Computed values

crystal & space group & case & method & remark & result \\
\hline
InGa4AlN6 & Pmm2 & - & PET-MAD-S 1.6 (machine-learned potential) & without LO-TO splitting & highest Γ-point phonon frequency 757 cm-1 \\
Sr2CuSb & Fm-3m & on the lattice of Sr2AuSb & PET-OMat-S (machine-learned potential) & - & compression modulus 31 GPa \\